rhombohedral MgMo6O12 [R-3, No. 148]; r2SCAN; density: 5.83 g/cm³; energy above competing phases: 121 meV/atom; cohesive energy: 5.69 eV/atom
cubic PtP4F12 [I-43m, No. 217]; r2SCAN+rVV10; density: 3.52 g/cm³; energy above competing phases: 16 meV/atom; cohesive energy: 4.29 eV/atom
monoclinic NiPt [P2/m, No. 10]; r2SCAN; density: 15.90 g/cm³; energy above competing phases: 28 meV/atom; cohesive energy: 5.27 eV/atom; states at Fermi level: 0.77 per eV per atom
monoclinic Ba3GeNb32O56 [Pm, No. 6]; r2SCAN; density: 6.29 g/cm³; energy above competing phases: 18 meV/atom; cohesive energy: 6.79 eV/atom
monoclinic LaBiSe3 [P21/m, No. 11]; r2SCAN+D4; density: 7.24 g/cm³; energy above competing phases: 114 meV/atom; states at Fermi level: 0.26 per eV per atom
orthorhombic NiIn [Cmcm, No. 63]; r2SCAN; density: 9.10 g/cm³; cohesive energy: 3.58 eV/atom; states at Fermi level: 0.526 per eV per atom
PaPt2In [Pnma]; r2SCAN; density: 14.70 g/cm³; energy above competing phases: 173 meV/atom; cohesive energy: 5.80 eV/atom; states at Fermi level: 0.77 per eV per atom
6H-SiC [P63mc]; r2SCAN+rVV10; density: 3.23 g/cm³; energy above competing phases: -324 meV/atom; cohesive energy: 6.59 eV/atom; vs experiment: density = 3.2 g/cm³ (α (6H)), cohesive energy = 1238.6 kJ/mol (6H, 298 K, enthalpy of atomisation from thermochemical data)
rhombohedral HfRu8Si7 [R-3m, No. 166]; r2SCAN; density: 9.52 g/cm³; energy above competing phases: 28 meV/atom; cohesive energy: 6.27 eV/atom; states at Fermi level: 0.17 per eV per atom
Y3Sc7O14 [Cm]; r2SCAN; density: 4.80 g/cm³; energy above competing phases: 30 meV/atom; cohesive energy: 7.07 eV/atom; states at Fermi level: 0.11 per eV per atom
orthorhombic Na2TaNbTe4 [Pmmn, No. 59]; r2SCAN+rVV10; density: 6.91 g/cm³; energy above competing phases: 24 meV/atom; cohesive energy: 4.09 eV/atom
cubic ThMnNi4 [F-43m, No. 216]; r2SCAN; density: 10.13 g/cm³; energy above competing phases: 34 meV/atom; cohesive energy: 4.95 eV/atom; states at Fermi level: 0.38 per eV per atom
Nb4Mo10P7S14 [P63]; r2SCAN+rVV10; density: 5.54 g/cm³; energy above competing phases: 30 meV/atom; cohesive energy: 5.39 eV/atom; states at Fermi level: 0.22 per eV per atom
cubic NbRe2Al [Fm-3m, No. 225]; r2SCAN; density: 13.41 g/cm³; cohesive energy: 6.50 eV/atom; states at Fermi level: 0.731 per eV per atom
GdMnSc22Te12Se24 [Pmm2]; r2SCAN+rVV10; density: 4.81 g/cm³; energy above competing phases: 55 meV/atom; cohesive energy: 4.97 eV/atom
monoclinic Zn2TeS [Cm, No. 8]; r2SCAN; density: 5.08 g/cm³; energy above competing phases: 50 meV/atom; cohesive energy: 2.77 eV/atom
SrYCu4 [C2/m]; r2SCAN; density: 6.20 g/cm³; cohesive energy: 3.69 eV/atom; states at Fermi level: 0.541 per eV per atom
orthorhombic Zn2AlSbSe2 [C222, No. 21]; r2SCAN; density: 4.84 g/cm³; energy above competing phases: 49 meV/atom; cohesive energy: 2.96 eV/atom
rhombohedral PbSn(BO3)2 [R-3, No. 148]; r2SCAN; density: 6.08 g/cm³; energy above competing phases: -2 meV/atom; cohesive energy: 5.70 eV/atom
Ni2PtIrO8 [Cmm2]; HSE06; density: 8.89 g/cm³; energy above competing phases: 148 meV/atom
tetragonal ScPd2Al [I4/mmm, No. 139]; r2SCAN; density: 7.41 g/cm³; energy above competing phases: 22 meV/atom; cohesive energy: 4.90 eV/atom; states at Fermi level: 0.34 per eV per atom
A-type Gd2O3; r2SCAN; density: 8.49 g/cm³; vs experiment: Gd2O3 (Ia-3): density = 7630 kg/m³
Sc2Pt2SnTe [P-4m2]; r2SCAN+rVV10; density: 9.41 g/cm³; energy above competing phases: -1 meV/atom; cohesive energy: 5.64 eV/atom
ZnSb2O4 [P42/mbc]; r2SCAN; density: 5.68 g/cm³; energy above competing phases: -8 meV/atom; cohesive energy: 4.04 eV/atom
RbAg2TaTe4 [I-42m]; r2SCAN+rVV10; density: 6.00 g/cm³; energy above competing phases: 145 meV/atom; cohesive energy: 3.50 eV/atom
Hf9AlSi4 [Fmmm]; r2SCAN; density: 11.19 g/cm³; energy above competing phases: 36 meV/atom; cohesive energy: 6.39 eV/atom; states at Fermi level: 0.36 per eV per atom
cubic Li5Rh3In8 [Pm-3m, No. 221]; r2SCAN; density: 7.59 g/cm³; energy above competing phases: 27 meV/atom; cohesive energy: 3.15 eV/atom; states at Fermi level: 0.31 per eV per atom
orthorhombic YCu [Cmcm, No. 63]; r2SCAN; density: 5.88 g/cm³; energy above competing phases: 11 meV/atom; cohesive energy: 4.24 eV/atom; states at Fermi level: 0.83 per eV per atom
WTc2Si [Fm-3m]; r2SCAN; density: 12.11 g/cm³; energy above competing phases: 1 meV/atom; cohesive energy: 6.61 eV/atom; states at Fermi level: 0.28 per eV per atom
monoclinic MgSc8(SH)6Se2S8 [C2, No. 5]; r2SCAN; density: 2.59 g/cm³; energy above competing phases: 51 meV/atom; cohesive energy: 4.54 eV/atom
tetragonal Fe3B [I-4, No. 82]; r2SCAN; density: 7.53 g/cm³; energy above competing phases: 37 meV/atom; cohesive energy: 5.19 eV/atom; states at Fermi level: 0.50 per eV per atom; vs experiment: density = 7.3 g/cm³ (tetragonal)
monoclinic Li5Mo7N12 [C2/m, No. 12]; r2SCAN; density: 6.39 g/cm³; cohesive energy: 5.11 eV/atom; states at Fermi level: 0.299 per eV per atom